First-principles data

Compound, Space group, Case, Method, max. displacement of host atoms [Å]
monoclinic Ge3 S1 Te2, Cm, "neutral Hᵢ, 24-atom simulation cell", GGA-PBEsol, 1.121
cubic Cd3 Mg1 O4, P4̄3m, "neutral Cdᵢ, 32-atom simulation cell", GGA-PBEsol, 2.333
beta-mercury sulfide, F4̄3m, "neutral Hgᵢ, 32-atom simulation cell", GGA-PBEsol, 1.409
NbC, F-43m, "neutral H interstitial, 32-atom cell", GGA-PBE, 0.075